First-principles data

compound & theory & remark & per-path rate constant for hopping in the lowest-barrier direction at 25 °C [s⁻¹] & per-path rate constant for hopping in the lowest-barrier direction at 100 °C [s⁻¹] & per-path rate constant for hopping in the lowest-barrier direction at 250 °C [s⁻¹] & per-path rate constant for hopping in the lowest-barrier direction at 400 °C [s⁻¹] \\
\hline
a single Cu adatom on one layer of pseudomorphic Ru on Cu(111) & transition-state theory on PBEsol & not checked against measurements; the adatom is metastable, as it's lower once it enters or rearranges the surface; a lower route may have been missed; the adatom is partly embedded, or the surface buckles under it; the added element's arrangement is assumed; the prefactor is assumed, and may be tenfold off & 1.1e+07 & 2e+08 & 5.8e+09 & 4e+10 \\
a single Ti adatom on Ru(0001), with a full layer of H in fcc hollows & transition-state theory on r2SCAN+rVV10 & this method missed its lab check on barriers; it has partly or wholly broken a bond of the surface & 710 & 65000 & 1.1e+07 & 2e+08 \\